DFT results

Within HSE06, C on O's site next to Si on Hf's site in HfO2 in Pca21 (charge +1, spin 1/2, on the O site with 4 Hf at a mean 2.18 Å, about C1 symmetry, nucleus: Hf with 6 O at 1.99 to 2.28 Å and 1 C at 2.35 Å, 2.35 Å from the atom with the most spin) (remark: the electron may be partly the host's own) is found to have a Voronoi atomic spin population ρ of -0.003 electrons, a p-projected spin magnetization within the atom's PAW sphere of -0.001 electrons and an atomic d spin population ρd (PAW sphere) of -0.004 electrons.

The complex formed by the C self-interstitial and a vanadium substitutional on Si in 4H-SiC (4H polytype, charge 0, spin 1/2, on the quasi-cubic site of Si, about Cs symmetry, nucleus: Si with 4 C at 1.86 to 1.90 Å, 2.96 Å from the atom with the most spin, mean of 2 alike) was studied in DD-PBE0 on HSE06 geometries, where its Voronoi atomic spin population ρ equals 0.011 electrons.